First-principles data

Within r2SCAN+rVV10 with HSE06 band edges, Sr on In's site in zinc-blende InAs in F-43m (with the pure elements as reservoirs) (remark: not checked against measurements) is found to have a ΔHf (EF = E_VBM + Eg/2) of 0.34 eV and a q minimizing the formation energy E_f(q) at EF = Eg/2 above the VBM of 0.00 e. Within PBEsol + Landauer transport, C at the (221)[1-10] Σ9 STGB of fcc Rh (interstitial, 2.31 solute atoms per nm²) (remark: the same calculation in r2SCAN missed its lab check on pure metals' clean boundaries; may not be converged) is found to have a ΔγGB (specific resistance change from the clean GB) of 0.063 fΩ m², an areal resistance of 0.471 fΩ m², a ⟨R⟩, average electron reflection probability of 51.4 % and a G/A (Landauer) of 1.091 ×10¹⁵ S/m².